crystal & space group & method & remark & result \\
\hline
CsEuCr2O8 & P-3m1 & DFT-r2SCAN & - & energy above hull 0.0 meV/atom; cohesive energy 4.97 eV/atom; density 3.53 g/cm³ \\
MgRhGa$_{4}$ & Pmma & DFT-r2SCAN & - & plasma frequency 4.38 eV; rms Fermi velocity 7.56 ×10⁵ m/s; resistivity times mean free path 21.2 ×10⁻¹⁶ Ω m²; lowest plasma frequency 3.71 eV; highest plasma frequency 5.16 eV; resistivity times mean free path along best axis 15.6 ×10⁻¹⁶ Ω m² \\
LaPt$_{2}$Al$_{4}$Si & P4/nmm & DFT-r2SCAN & - & volume 18.6 Å³ per atom \\
GdIr$_{4}$B$_{4}$ & P4$_{2}$/n & DFT-r2SCAN & - & quadrupole coupling size (B) 1.35 MHz; highest NQR line (B) 0.724 MHz \\
CoSeO3·2H2O & No. 14 & r2SCAN+U & - & electrons per atom (filled shells, O 2p) 5.0; band centre from the valence band top (filled shells, O 2p) -3.79 eV \\
ZnMnCr$_{4}$Se$_{8}$ & F-43m & DFT-HSE06 & - & computed band gap 1.21 eV \\
Y$_{2}$Pt$_{3}$CuGe$_{4}$ & P-4m2 & DFT-r2SCAN & - & nearest neighbours (Pt–Ge) 2.43 Å; nearest neighbours (Cu–Ge) 2.50 Å; nearest neighbours (Y–Ge) 3.16 Å \\
ScAu$_{6}$Zn$_{6}$ & Immm & DFT-r2SCAN & - & colour CIELAB (L*) 85; colour CIELAB (a*) 2; colour CIELAB (b*) 5; colour CIELAB (C*) 5 \\
MnAgAuZn & F-43m & DFT-r2SCAN & - & states at the Fermi level 0.35 per eV per atom \\
CsThS$_{2}$F & P2$_{1}$/m & r2SCAN+SOC & - & valence spin splitting 0.00 meV; valence spin splitting coefficient α 0.00 eV Å; conduction spin splitting 0.00 meV; conduction spin splitting coefficient α 0.00 eV Å \\
YMgAlS$_{4}$ & Imma & DFT-r2SCAN & - & formation energy -1.74 eV per atom \\
ZrIn$_{2}$Al & I4/mmm & DFT-r2SCAN & - & volume 20.6 Å³ per atom \\
VNiSb$_{2}$ & Pnma & DFT-r2SCAN & - & plasma frequency 2.76 eV; rms Fermi velocity 3.56 ×10⁵ m/s; resistivity times mean free path 24.6 ×10⁻¹⁶ Ω m²; lowest plasma frequency 1.29 eV; highest plasma frequency 4.33 eV; resistivity times mean free path along best axis 10.5 ×10⁻¹⁶ Ω m² \\
CaScAg$_{2}$ & P4/mmm & DFT-r2SCAN & - & interband ε2 (3 eV) 5.2; interband ε2 (5 eV) 4.6 \\
K$_{6}$PuO$_{6}$ & R-3 & r2SCAN+U & - & nearest neighbours (Pu–O) 2.10 Å; nearest neighbours (K–O) 2.62 Å \\
MnRhIrAl & F-43m & DFT-r2SCAN & - & electrons per atom (filled shells, Mn 3d) 5.5; band centre from the Fermi level (filled shells, Mn 3d) -2.98 eV; electrons per atom (filled shells, Rh 4d) 8.4; band centre from the Fermi level (filled shells, Rh 4d) -2.99 eV; electrons per atom (filled shells, Ir 5d) 8.2; band centre from the Fermi level (filled shells, Ir 5d) -3.22 eV \\
Zr$_{3}$ZnC & Cmcm & DFT-r2SCAN & - & colour CIELAB (L*) 72; colour CIELAB (a*) 4; colour CIELAB (b*) 9; colour CIELAB (C*) 10 \\
PtTlH4 & C2/c & DFT-r2SCAN & - & interband ε2 (0.5 eV) 27; interband ε2 (0.75 eV) 4.6; interband ε2 (1 eV) 1.7; interband ε2 (1.25 eV) 1.1; interband ε2 (1.5 eV) 1.7; interband ε2 (2 eV) 2.4 \\
ZrP$_{2}$S$_{6}$ & Fdd2 & r2SCAN+rVV10 & - & volume 26.5 Å³ per atom \\
KFe$_{2}$Al$_{3}$Si$_{2}$O$_{10}$(OH)$_{2}$ & P1 & r2SCAN+U & - & net magnetic moment 0.00 μB per atom \\
CuPdP2O7 & C2 & DFT-r2SCAN & - & hole mass (at 20° from c) 6.5 m_e; hole mass (along b) 16 m_e; hole mass (at 20° from the normal to the bc plane) 28 m_e \\
Ba$_{2}$In$_{2}$Si$_{3}$O$_{10}$S & Pca2$_{1}$ & DFT-r2SCAN & - & elastic constant (C11) 188 GPa; elastic constant (C12) 64.6 GPa; elastic constant (C13) 68.8 GPa; elastic constant (C22) 115 GPa; elastic constant (C23) 58.1 GPa; elastic constant (C33) 144 GPa \\
RbVCl$_{2}$F & P4/mmm & r2SCAN+U & - & electron mass (in the ab plane) 1.2 m_e \\
Lu$_{6}$RuO$_{12}$ & R-3 & DFT-r2SCAN & - & plasma frequency 0.93 eV; rms Fermi velocity 0.87 ×10⁵ m/s; resistivity times mean free path 52.5 ×10⁻¹⁶ Ω m²; lowest plasma frequency 0.92 eV; highest plasma frequency 0.96 eV; resistivity times mean free path along best axis 50.0 ×10⁻¹⁶ Ω m² \\
Ce$_{2}$AlVO$_{6}$ & P2$_{1}$/c & r2SCAN+U & - & nearest neighbours (Al–O) 1.88 Å; nearest neighbours (V–O) 1.98 Å; nearest neighbours (Ce–O) 2.40 Å \\
Er$_{2}$Mn$_{12}$P$_{7}$ & P-6 & DFT-r2SCAN & - & mean Bader basin volume (Er) 14.4 Å³; mean Bader basin volume (Mn) 11.4 Å³; mean Bader basin volume (P) 18.2 Å³ \\
Ba8In2P & C2/m & DFT-r2SCAN & metallic, and in good metals electrons carry most of the heat & bulk over shear modulus 2.24; longitudinal sound speed 2.21 km/s; transverse sound speed 1.17 km/s; mean sound speed 1.31 km/s; Debye temperature 103 K; minimum lattice thermal conductivity 0.18 W/(m K) \\
Mn2Ni3Pt2 & C2/m & DFT-r2SCAN & - & largest spin moment within a sphere 3.79 μB \\
Na$_{3}$ReCl$_{7}$ & Cm & r2SCAN+rVV10 & - & sizes of spin moments (with spin-orbit coupling, Re) 1.78 μB \\
Ca$_{2}$AuZn$_{4}$Si$_{3}$ & P-4m2 & DFT-r2SCAN & - & mean Bader basin volume (Ca) 13.8 Å³; mean Bader basin volume (Au) 24.3 Å³; mean Bader basin volume (Zn) 15.7 Å³; mean Bader basin volume (Si) 22.0 Å³ \\
ordered SnSe$_{1.5}$S$_{0.5}$ & Pmn2$_{1}$ & r2SCAN+rVV10 shifted to the HSE06 gap & - & refractive index at 589 nm (along a) 3.44; refractive index at 589 nm (along b) 3.42; refractive index at 589 nm (along c) 3.68 \\
CsCl-type GdAl & - & DFT-r2SCAN & - & reflectance (450 nm) 61 %; reflectance (550 nm) 60 %; reflectance (633 nm) 59 %; reflectance (650 nm) 59 % \\